r2SCAN meta-GGA predicts that ZnCaGe [P63/mmc] has a ρ of 4.56 g/cc, an E_coh per atom of 3.10 eV per atom and a density of states at the Fermi level of 0.096 per eV per atom.

r²SCAN+rVV10 gives half-Heusler SnPdTi a ρ of 7.80 g/cc, a formation energy with respect to competing phases of -83 meV per atom and an E_coh per atom of 4.92 eV per atom.

r2SCAN meta-GGA predicts that Pd6TaCa [P4/mmm] has a ρ of 11.09 g/cc, a formation energy with respect to competing phases of -23 meV per atom, an E_coh per atom of 4.89 eV per atom and a density of states at the Fermi level of 0.24 per eV per atom.

r2SCAN meta-GGA gives Zr5N3 [C2/c] a ρ of 6.82 g/cc, a formation energy with respect to competing phases of 23 meV per atom, an E_coh per atom of 6.85 eV per atom and a density of states at the Fermi level of 0.48 per eV per atom.

r2SCAN meta-GGA predicts that Ta5GeSi2 [I4/mcm] has a ρ of 13.41 g/cc, a formation energy with respect to competing phases of -21 meV per atom, an E_coh per atom of 7.23 eV per atom and a density of states at the Fermi level of 0.35 per eV per atom.

r2SCAN meta-GGA gives MoGa7Si8O28 [P1] a ρ of 4.32 g/cc, a formation energy with respect to competing phases of 64 meV per atom and an E_coh per atom of 5.76 eV per atom.

r2SCAN meta-GGA gives AuGeTe [Pca21] a ρ of 9.33 g/cc, a formation energy with respect to competing phases of 44 meV per atom, an E_coh per atom of 3.22 eV per atom and a density of states at the Fermi level of 0.48 per eV per atom.

r²SCANh gives MoZn35O36 [P3m1] a ρ of 5.74 g/cc and a formation energy with respect to competing phases of 44 meV per atom.

r2SCAN meta-GGA gives Ta36B24F [P4/m] (no spin) a ρ of 14.76 g/cc, an E_coh per atom of 7.85 eV per atom and a density of states at the Fermi level of 0.261 per eV per atom.

r2SCAN meta-GGA predicts that Li2HfWO6 [Pc] has a ρ of 7.17 g/cc, a formation energy with respect to competing phases of 95 meV per atom and an E_coh per atom of 6.19 eV per atom.

r2SCAN meta-GGA predicts that Ni6O7 [R-3] has a ρ of 6.34 g/cc, a formation energy with respect to competing phases of 67 meV per atom, an E_coh per atom of 4.76 eV per atom and a density of states at the Fermi level of 0.07 per eV per atom.

r²SCAN+rVV10 predicts that TiBi2O5 [Cmc21] has a ρ of 7.54 g/cc, a formation energy with respect to competing phases of 32 meV per atom and an E_coh per atom of 5.13 eV per atom.

r²SCAN+U predicts that V3NbO8 [Amm2] has a ρ of 4.92 g/cc and a formation energy with respect to competing phases of 7 meV per atom.

r2SCAN meta-GGA predicts that CaHf2Ir3 [P4/mmm] has a ρ of 14.64 g/cc, a formation energy with respect to competing phases of -3 meV per atom, an E_coh per atom of 6.90 eV per atom and a density of states at the Fermi level of 0.42 per eV per atom.

r2SCAN meta-GGA gives Al2MgGeN4 [I-42m] a ρ of 3.89 g/cc, a formation energy with respect to competing phases of 37 meV per atom and an E_coh per atom of 5.13 eV per atom.

r2SCAN meta-GGA predicts that ZnCdSe2 [I-42d] has a ρ of 5.45 g/cc, a formation energy with respect to competing phases of 5 meV per atom and an E_coh per atom of 2.70 eV per atom.

r²SCAN+rVV10 gives MgCu2SiS4 [Pmn21] a ρ of 3.46 g/cc, a formation energy with respect to competing phases of 9 meV per atom and an E_coh per atom of 4.25 eV per atom. Experiment gives it a density of 3.392 g/cm³ (orthorhombic, from X-ray cell).

r²SCAN+rVV10 gives alpha-BFO a ρ of 8.48 g/cc, a formation energy with respect to competing phases of -2 meV per atom and an E_coh per atom of 4.75 eV per atom. When BiFeO3 (R3c) is measured, the density is 8.31 g/cm³ (polycrystal, pycnometer).

r2SCAN meta-GGA gives BiCsTe2 [R-3m] a ρ of 5.98 g/cc, a formation energy with respect to competing phases of -13 meV per atom and an E_coh per atom of 2.61 eV per atom.

r2SCAN meta-GGA predicts that Cu7Y3Si4 [C2/m] has a ρ of 6.29 g/cc, a formation energy with respect to competing phases of 42 meV per atom, an E_coh per atom of 4.67 eV per atom and a density of states at the Fermi level of 0.29 per eV per atom.

r²SCAN+rVV10 gives HgCa2Se3 [Cc] a ρ of 4.36 g/cc, a formation energy with respect to competing phases of 271 meV per atom and an E_coh per atom of 3.58 eV per atom.

r2SCAN meta-GGA gives AlCuLa2 [P21/m] a ρ of 5.68 g/cc, a formation energy with respect to competing phases of 27 meV per atom, an E_coh per atom of 4.12 eV per atom and a density of states at the Fermi level of 0.52 per eV per atom.

r²SCAN+rVV10 gives Ga4Bi2S9 [P21/m] a ρ of 5.20 g/cc, a formation energy with respect to competing phases of 73 meV per atom and an E_coh per atom of 3.62 eV per atom.

r2SCAN meta-GGA predicts that AgBa2Te4 [P-4m2] has a ρ of 6.08 g/cc, a formation energy with respect to competing phases of 33 meV per atom, an E_coh per atom of 3.52 eV per atom and a density of states at the Fermi level of 0.39 per eV per atom.